Compound; Space group; Case; experiment; Functional; Result
sulfur monoxide; P2_12_12_1; -; -; r²SCAN+rVV10; volume 19.1 Å³/atom
TiTaO4; P-42_1m; -; -; r²SCAN+U; "density 7.10 g/cm³; energy above competing phases -51 meV/atom"
ZnMn3O4; I-42m; -; -; r²SCAN+U, by a search for non-collinear orders; net moment with spins free to turn 0.00 μB per formula unit
AsTeCl; P3c1; -; -; r²SCAN+rVV10; volume 28.1 Å³/atom
Ti2TcO6; Pbcn; -; -; DFT-r2SCAN; "density 5.10 g/cm³; cohesive energy 6.37 eV/atom"
Sr4C3; P4/mmm; -; -; DFT-r2SCAN; energy of formation 0.10 eV/atom
LaRuSiO5; P-1; -; -; DFT-r2SCAN; net moment 0.00 μB/atom
tetragonal thallium indium ditelluride; I4/mcm; -; -; r²SCAN+rVV10; energy of formation -0.48 eV/atom
gallium(I) selenide; I4_1/amd; -; -; r²SCAN+rVV10; volume 24.3 Å³/atom
Mg2ZnO3; Imm2; -; -; DFT-r2SCAN; energy of formation -2.43 eV/atom
YPd4Ga3; P6_3/mmc; (11-20) slab; -; DFT-r2SCAN; surface energy 1.21 J/m2
Fe5Si3; P4/mmm; (110) slab; -; DFT-r2SCAN; surface energy 1.52 J/m2
RuTe; Cm; -; -; the learned potential PET-MAD, at its own relaxed structure and not DFT's; "volume in a learned potential, at its own relaxed structure 20.69 Å³ per atom; formation energy in a learned potential, at its own relaxed structures -0.114 eV per atom; energy above rivals in a learned potential, at its own relaxed structures 182 meV per atom"
TcClF3; I4mm; -; -; r²SCAN+rVV10; computed band gap 0.64 eV
ZnWN2; P6_3/mmc; -; -; DFT-r2SCAN; "shear modulus 126 GPa; Young's modulus 330 GPa"
DyZr3N2; P2/m; -; -; DFT-r2SCAN; energy of formation -1.32 eV/atom
Ge3N4; Pmn21; -; Ge3N4 (phase not stated): formation enthalpy = -61.9 kJ/mol (298 K); DFT-r2SCAN; energy of formation -0.07 eV/atom
CrTiO4; Cc; -; -; DFT-HSE06; "largest atomic moment 1.72 μB; magnetisation 0.40 T; lead of parallel spins over the best other order 10 meV per magnetic atom"
2H-molybdenum diselenide; P6_3/mmc; -; -; G0W0@HSE06; excess of the least direct gap over the band gap by G0W0 from HSE06 0.47 eV
NbFe4Ru2Al5; P2/m; -; -; DFT-r2SCAN; "density 6.83 g/cm³; energy above competing phases 102 meV/atom; cohesive energy 5.01 eV/atom; states at Fermi level 0.31 per eV per atom"
LiPt2Al; I4/mmm; -; -; DFT-r2SCAN; "energy given off on taking up N2 1.67 eV per molecule; mass that the first step takes up as N2 3.3 %"
Sc2Fe3Si3; Cmcm; -; -; DFT-r2SCAN; net moment 0.00 μB/atom
Pb3ZrO5; P2_1/m; -; -; r²SCAN+rVV10; "density 8.37 g/cm³; energy above competing phases 26 meV/atom; cohesive energy 5.37 eV/atom"
Nb3Co5B2; P4/mbm; -; -; DFT-r2SCAN; "density 8.54 g/cm³; energy above competing phases 56 meV/atom; cohesive energy 5.84 eV/atom; states at Fermi level 0.57 per eV per atom"